Compound; Symmetry; Theory; Result
YTiBO5; C2/c, No. 15; DFT (r2SCAN); me* 1.70 m0
Mg3RhGa; Pmmn, No. 59; DFT (r2SCAN); "R(450 nm) 56 %; R(550 nm) 56 %; R(633 nm) 58 %; R(650 nm) 58 %"
ScNi2Cu; I4/mmm, No. 139; DFT (r2SCAN); "R(450 nm) 56 %; R(550 nm) 58 %; R(633 nm) 60 %; R(650 nm) 61 %"
Ag3Pd3Se8; R-3m, No. 166; DFT (r2SCAN); "mean Ag Bader volume 21.6 Å³; mean Pd Bader volume 16.0 Å³; mean Se Bader volume 25.5 Å³"